When an O atom (bonded to 1 In and 3 Ga; to 1 In and 2 Ga without the defect; 3.81 Å from the defect) at an O vacancy holding one H (charge +1; as H on metal; the missing O was bonded to 1 In and 2 Ga; nearest metals Ga at 1.9 Å, In at 2.2 Å, Ga at 2.3 Å, Ga at 3.1 Å and Ga at 3.7 Å) in amorphous In-Ga-O with In:Ga = 1:2 is calculated with HSE06 on r2SCAN geometries (remark: such values missed their lab check; a learned potential made the glass), the ¹⁷O QCC (C_Q) is 2.78 MHz.
When an O atom (bonded to 1 In and 3 Ga; 3.72 Å from the defect) at interstitial H (charge -1; as a hydroxyl; nearest metals Ga at 2.5 Å, Ga at 2.5 Å, Ga at 2.7 Å, Ga at 2.9 Å and Zn at 2.9 Å) in amorphous In-Ga-Zn oxide (In:Ga:Zn = 1:4:1) is calculated with HSE06 on r2SCAN geometries (remark: such values missed their lab check; a learned potential made the glass; metals trap two of the electrons, and in HSE06 such forms are almost never as stable as charge +1; includes a lasting rearrangement of the glass), the ¹⁷O QCC (C_Q) is 2.03 MHz.
We ran DFT (r2SCAN) on an O atom (bonded to 1 In and 2 Ga; 3.51 Å from the defect) at interstitial H (charge +1; as a hydroxyl; nearest metals Zn at 2.3 Å, In at 2.6 Å, Ga at 2.8 Å, Zn at 2.9 Å and Ga at 2.9 Å) in a-InGaZnO (In:Ga:Zn = 1:3:2) (remark: such values missed their lab check; a learned potential made the glass; includes a lasting rearrangement of the glass) and found that its ¹⁷O QCC (C_Q) is 4.89 MHz and its η (EFG) is 0.37.
When an O atom (bonded to 3 In and 1 Ga at 1.89 to 2.49 Å) in a-InGaZnO (In:Ga:Zn = 1:2:1) (defect-free, quenched sample 7) is calculated with DFT (r2SCAN) (remark: such values missed their lab check; a learned potential made the glass), the ¹⁷O QCC (C_Q) is -1.59 MHz and the η (EFG) is 0.72.
When an O atom (bonded to 3 In; 3.84 Å from the defect) at interstitial H (charge -1; as a hydroxyl; nearest metals Ga at 2.3 Å, In at 2.3 Å, In at 2.6 Å, In at 2.9 Å and Ga at 2.9 Å) in a-InGaZnO (In:Ga:Zn = 3:2:1) is calculated with DFT (r2SCAN) (remark: such values missed their lab check; a learned potential made the glass; it may ionize in a larger cell; metals trap two of the electrons, and in HSE06 such forms are almost never as stable as charge +1), the ¹⁷O QCC (C_Q) is 1.93 MHz and the η (EFG) is 0.54.
When an O atom (bonded to 3 Ga; 2.75 Å from the defect) (the lower in coupling of 2 such) at an O vacancy with one H 3.2 Å away (charge -1; as H on metal; the missing O was bonded to 3 Ga; the metals nearest to the vacant site are Ga at 1.6 Å, In at 1.8 Å, Ga at 2.1 Å, Ga at 3.1 Å and Ga at 3.4 Å) in amorphous In-Ga-O with In:Ga = 1:5 is calculated with DFT (r2SCAN) (remark: such values missed their lab check; a learned potential made the glass; metals trap two of the electrons, and in HSE06 such forms are almost never as stable as charge +1), the ¹⁷O QCC (C_Q) is 4.76 MHz and the η (EFG) is 0.53.
When an O atom (bonded to 2 In and 1 Ga; 1.98 Å from the defect) at interstitial H (charge +1; as a hydroxyl; nearest metals In at 2.6 Å, Ga at 2.7 Å, In at 2.7 Å, In at 3.3 Å and In at 3.4 Å) in a-InGaZnO (In:Ga:Zn = 10:1:1) is calculated with HSE06 on r2SCAN geometries (remark: such values missed their lab check; a learned potential made the glass; includes a lasting rearrangement of the glass), the ¹⁷O QCC (C_Q) is 3.67 MHz.
We ran LAK on r2SCAN geometries on an O atom (bonded to 1 Ga and 3 Zn; 3.31 Å from the defect) at an O vacancy (charge +2; the missing O was bonded to 4 Zn; nearest metals Zn at 2.1 Å, Zn at 2.4 Å, Zn at 2.5 Å, Zn at 2.5 Å and Zn at 3.0 Å) in amorphous Ga-Zn-O with Ga:Zn = 1:5 (remark: such values missed their lab check; a learned potential made the glass; the sign means little, as η is near 1) and found that its ¹⁷O QCC (C_Q) is 2.25 MHz.
When an O atom (bonded to 2 In and 1 Ga; 3.14 Å from the defect) at an O vacancy (charge +2; the missing O was bonded to 3 In; nearest metals In at 2.2 Å, In at 2.3 Å, In at 2.5 Å, In at 3.4 Å and In at 3.4 Å) in amorphous In-Ga-O with In:Ga = 2:1 is calculated with LAK on r2SCAN geometries (remark: such values missed their lab check; a learned potential made the glass), the ¹⁷O QCC (C_Q) is 5.40 MHz.
We ran LAK on r2SCAN geometries on an O atom (bonded to 2 Ga and 1 Zn; 3.62 Å from the defect) at an O vacancy (charge +2; the missing O was bonded to 3 Ga; nearest metals Ga at 1.8 Å, Ga at 2.4 Å, Ga at 2.6 Å, Ga at 2.9 Å and Ga at 3.3 Å) in amorphous Ga-Zn-O with Ga:Zn = 5:1 (remark: such values missed their lab check; a learned potential made the glass; includes a lasting rearrangement of the glass) and found that its ¹⁷O QCC (C_Q) is 5.03 MHz.
When an O atom (bonded to 2 Ga and 1 Zn; 3.06 Å from the defect) at interstitial H (charge -1; as H on metal; nearest metals Zn at 1.7 Å, Ga at 1.7 Å, Ga at 2.8 Å, Ga at 3.0 Å and Ga at 3.4 Å) in amorphous Ga-Zn-O with Ga:Zn = 2:1 is calculated with LAK on r2SCAN geometries (remark: such values missed their lab check; a learned potential made the glass; usually not the lowest form at this charge), the ¹⁷O QCC (C_Q) is 4.35 MHz.
We ran LAK on r2SCAN geometries on an O atom (bonded to 3 In and 1 Zn; 3.94 Å from the defect) at an O vacancy with one H 2.4 Å away (charge -1; as H on metal; the missing O was bonded to 1 In and 2 Zn; the metals nearest to the vacant site are Zn at 1.5 Å, Zn at 1.6 Å, In at 2.4 Å, Zn at 2.8 Å and Zn at 2.9 Å) in a-InGaZnO (In:Ga:Zn = 5:1:6) (remark: such values missed their lab check; a learned potential made the glass; it may ionize in a larger cell; metals trap two of the electrons, and in HSE06 such forms are almost never as stable as charge +1) and found that its ¹⁷O QCC (C_Q) is 2.33 MHz.
We ran LAK on r2SCAN geometries on an O atom (bonded to 2 Ga and 1 Zn; 3.83 Å from the defect) at interstitial H (charge -1; as a hydroxyl; nearest metals Zn at 2.5 Å, Zn at 2.6 Å, Zn at 2.6 Å, Ga at 2.7 Å and In at 2.7 Å) in a-InGaZnO (In:Ga:Zn = 2:1:3) (remark: such values missed their lab check; a learned potential made the glass; it may ionize in a larger cell; metals trap two of the electrons, and in HSE06 such forms are almost never as stable as charge +1) and found that its ¹⁷O QCC (C_Q) is 3.50 MHz.
When an O atom (bonded to 1 In and 3 Zn; 3.42 Å from the defect) at an O vacancy with two H 4.1 and 4.2 Å away (charge 0; as two H on metals; the missing O was bonded to 4 In; the metals nearest to the vacant site are In at 2.3 Å, In at 2.6 Å, In at 2.6 Å, In at 2.8 Å and Zn at 3.0 Å) in amorphous In-Zn-O with In:Zn = 1:2 is calculated with HSE06 on r2SCAN geometries (remark: such values missed their lab check; a learned potential made the glass), the ¹⁷O QCC (C_Q) is 1.77 MHz.
When an O atom (bonded to 1 Ga and 3 Zn; 3.16 Å from the defect) at an O vacancy with one H 2.8 Å away (charge -1; as H on metal; the missing O was bonded to 3 Ga; the metals nearest to the vacant site are Ga at 1.5 Å, Ga at 1.6 Å, Ga at 2.5 Å, Zn at 3.3 Å and Zn at 3.7 Å) in amorphous Ga-Zn oxide (Ga:Zn = 1:2) is calculated with LAK on r2SCAN geometries (remark: such values missed their lab check; a learned potential made the glass; metals trap two of the electrons, and in HSE06 such forms are almost never as stable as charge +1), the ¹⁷O QCC (C_Q) is -1.65 MHz.
When an O atom (neighbours Zn at 1.97 Å (which has 4 O), Zn at 2.11 Å (4 O), In at 2.18 Å (5 O), In at 2.26 Å (6 O); 2.54 Å from the defect) at interstitial H (charge -1; as H on metal; nearest metals Zn at 1.6 Å, In at 1.9 Å, Zn at 2.4 Å, Zn at 3.1 Å and Zn at 3.4 Å) in amorphous In-Zn-O with In:Zn = 1:3 is calculated with HSE06 on r2SCAN geometries (remark: such values missed their lab check; a learned potential made the glass; usually not the lowest form at this charge; the sign means little, as η is near 1), the ¹⁷O QCC (C_Q) is -2.04 MHz and the η (EFG) is 0.85.